| Formula | Case | Method | Remark | Segregation energy from its most stable site in bulk Ru (negative if bound) [eV] |
|---|---|---|---|---|
| interstitial O at the (10 -9 -1 7)/(5 -11 6 7) asymmetric grain boundary (22°) of hcp Ru | MLIP stability rank 100/136 (rank 1 most stable), solute coverage 0.84 atoms/nm² | DFT-PBEsol | not checked against measurements | -0.56 |